DFT results

When B replacing C complexed with B replacing C in zinc blende SiC (3C polytype, charge +1, spin 1/2, about Cs symmetry, nucleus: C with 4 Si at 1.85 to 1.89 Å, 3.01 Å from the atom with the most spin) is calculated with HSE (remark: probably depends on the cell's size), the principal ¹³C hyperfine coupling constant of smallest magnitude is 1.25 MHz, the intermediate-magnitude principal value of the ¹³C hyperfine tensor is 1.76 MHz, the largest-magnitude principal value of the ¹³C hyperfine tensor is 12.9 MHz and the core spin-polarisation contribution to the ¹³C Fermi contact term is -4.63 MHz.
When substitutional Au in C in No. 227 (charge 0, spin 3/2, about Td symmetry, nucleus: C with 4 C at 1.54 to 1.56 Å, 2.96 Å from the atom with the most spin, mean of 12 alike) is calculated with HSE, the principal ¹³C hyperfine coupling constant of smallest magnitude is 3.33 MHz, the intermediate-magnitude principal value of the ¹³C hyperfine tensor is 4.38 MHz, the largest-magnitude principal value of the ¹³C hyperfine tensor is 4.72 MHz and the core spin-polarisation contribution to the ¹³C Fermi contact term is -0.67 MHz.